{"formula": "Cu3VY2", "sg": "No. 166", "xc": "DFT-LDA", "net moment [μB per atom]": 0.5}
{"formula": "AuBa2As", "sg": "No. 166", "xc": "PBEsol on HSE06 bands+SOC", "electron mobility at 300 K (mean over directions) [cm²/(V s)]": 141.0, "electron mobility at 300 K (in the basal plane) [cm²/(V s)]": 129.8, "electron mobility at 300 K (along c) [cm²/(V s)]": 163.3}
{"formula": "MgCdSSe", "sg": "No. 6", "xc": "hybrid DFT (HSE06)", "theoretical band gap [eV]": 2.6}
{"formula": "GaAgNi2", "sg": "No. 139", "xc": "DFT (r2SCAN)", "energy of formation [eV per atom]": 0.0}